[LDA] SrNi2Si2N (space group I4/mmm): electronic density of states near the Fermi level (within about 0.2 eV) = 0.335 states/eV per atom
[r²SCAN] SrCa3Pt4Ga2 (space group C2): electronic density of states near the Fermi level (within about 0.4 eV) = 0.404 states/eV per atom, highest zone-center phonon frequency of the computed cell = 226.1 cm^-1, mixing enthalpy with respect to Immm Ca2Pt2Ga and Immm Sr2Pt2Ga = 8.652 meV per atom
[HSE] Mg2AuAs (space group Fm-3m): V/N = 18.6 Å³ per atom
[HISS] VZn3 (space group Fm-3m): electronic density of states near the Fermi level (within about 0.2 eV) = 0.176 states/eV per atom, spin polarisation near the Fermi level = -5.15 %
[r²SCAN] Co2FeZn (space group P4/mmm): V/N = 11.6 Å³ per atom
[MS0] RuRh2Pt (space group I-4m2): V/N = 13.8 Å³ per atom
[GGA-PBEsol] rhombohedral BaTiO3 (space group R3m), -2.4% uniaxial strain along [1-100]: theoretical minimum direct energy gap = 2.425 eV; vs experimental value: unstrained BaTiO3 (P4mm): smallest direct gap = 3.05 eV (298 K, optical absorption)
[GGA-PBEsol] TiV3 (space group P4/mmm), fixed TiNb3 cell: magnetic moment per atom = 0.40 μ_B/atom
[GGA-PBEsol] CdMg3ZnSTe4 (space group Cm): polycrystalline longitudinal sound velocity = 3.769 km s⁻¹, vt (polycrystal) = 1.831 km s⁻¹, θD from the mean sound velocity = 196.8 K
[PBEsol+SOC] TiCu2Ga (space group Fm-3m): V/N = 13.1 Å³ per atom
[optB86b-vdW] Rb2PbCl6 (space group P-3m1) (remark: doubtful): directional harmonic mean hole mass ⟨1/mh*⟩⁻¹ = 1.526 m_0
[PBEsol0] K6O2S (space group P-31m), at 6 GPa: lowest zone-centre optic mode frequency (negative when imaginary) = -114.2 cm^-1